Simulation summary

[r²SCAN] 4H-silicon carbide, P substituting for Si paired with interstitial C, 4H polytype, charge +1, Cs symmetry, local vibrational mode: the 2nd highest of 4, mainly a stretch of C-P (remark: the ground state's spin is unsure): share of the mode's kinetic energy (on a C 1.36 Å from the defect's C) = 0.76, share of the mode's kinetic energy (on the defect's P) = 0.14, share of the mode's kinetic energy (on a nearby Si) = 0.06
[r²SCAN] diamond cubic Si (space group Fd-3m), Se on Si's site next to interstitial O, charge 0, Cs symmetry, local vibrational mode: the 2nd highest of 2, mostly of atoms other than the defect's O: share of the mode's kinetic energy (on a Si 1.63 Å from the defect's O) = 0.46, share of the mode's kinetic energy (on a Si 1.61 Å from the defect's O) = 0.43, share of the mode's kinetic energy (on the defect's O) = 0.09